Q: What does r2SCAN+rVV10 give for Mo2N6Pd2V5 in P3m1, #156?
A: The formation energy is -1.03 eV/atom.

Q: What does r2SCAN+D4 give for bismuth oxyselenide in I4/mmm, #139?
A: The density is 9.55 g/cm³ and the energy above competing phases is -61 meV/atom.

Q: What does DFT (PBEsol) give for the (210) surface of HfAuIn in F-43m?
A: The work function is 4.22 eV.

Task: estimate the r2SCAN meta-GGA result for Y6IrAl in Pmc21.
Answer: formation energy -0.38 eV/atom

Q: What does r2SCAN meta-GGA give for Ag2GeMgS4 in I-4, #82 (remark: no self-trapped carrier was found)?
A: The hole self-trapping energy is 0.00 eV.

Task: estimate the G0W0 with spin-orbit coupling result for Sn2TeI2 in R-3m.
Answer: calculated band gap 1.22 eV

Q: What does HSE06 hybrid DFT give for Ag2F6MgNb2O4 in P2_1/c, #14?
A: The calculated least direct gap is 3.45 eV and the calculated band gap with spin-orbit coupling is 3.40 eV.

Q: What does r2SCAN meta-GGA give for Fe2MnSi3 in Cmmm, #65?
A: The formation energy is -0.24 eV/atom.

Task: estimate the DFT (PBEsol) result for half-Heusler TaCoSn in F-43m.
Answer: formation energy -0.34 eV/atom

Q: What does r2SCAN meta-GGA give for trivanadium heptaoxide (001) in C2, #5?
A: The adsorption energy of CO by r2SCAN is -0.14 eV.

Task: estimate the r2SCAN+rVV10 result for KMg3Ti2Sb3O15 in P-3.
Answer: magnetic moment 0.00 μB/atom

Task: estimate the r2SCAN meta-GGA result for Sm2RhCu in P21/m.
Answer: bulk modulus 78 GPa

Q: What does r2SCAN meta-GGA give for BMnRh2 in Pnma, #62?
A: The volume is 12.1 Å³/atom.

Task: estimate the r2SCAN meta-GGA result for potassium digermanate in P2_1/c, #14.
Answer: density 3.18 g/cm³, energy above competing phases 27 meV/atom and cohesive energy 4.53 eV/atom

Task: estimate the r2SCAN meta-GGA result for NaO4Ti2 in Fd-3m, #227.
Answer: density 3.77 g/cm³, energy above competing phases 38 meV/atom, cohesive energy 6.11 eV/atom and states at Fermi level 0.24 per eV per atom

Task: estimate the r2SCAN+rVV10 result for AgAu32Sr18 in Pmm2, #25.
Answer: formation energy -0.71 eV/atom

Task: estimate the r2SCAN meta-GGA result for Al2CuN4V (110) in I-42m, #121.
Answer: ionization potential 6.00 eV

Task: estimate the r2SCAN meta-GGA result for AlBe2Ir3 (20-21) in P-3m1, #164.
Answer: surface energy 2.83 J/m2

Task: estimate the r2SCAN+rVV10 result for GeKS3Y in Pnma, #62.
Answer: formation energy -1.52 eV/atom

Q: What does r2SCAN meta-GGA give for CsMg4P3 in P4/mmm, #123?
A: The shear modulus is 22 GPa and the Young's modulus is 54 GPa.

Task: estimate the r2SCAN meta-GGA result for Hg3N4Ti6 in P6_3/mmc, #194.
Answer: density 9.09 g/cm³, energy above competing phases 25 meV/atom, cohesive energy 5.03 eV/atom and states at Fermi level 0.28 per eV per atom

Task: estimate the r2SCAN meta-GGA result for trichromium dicarbide in Fddd, #70.
Answer: magnetic moment 0.00 μB/atom

Q: What does r2SCAN meta-GGA give for W35C37H in P3m1 (no spin)?
A: The volume is 10.3 Å³/atom.

Task: estimate the r2SCAN meta-GGA result for orthorhombic-I zirconium(IV) oxide (remark: with a line 97% as strong at 96 cm⁻¹).
Answer: strongest Raman line above 50 cm⁻¹ 482 cm⁻¹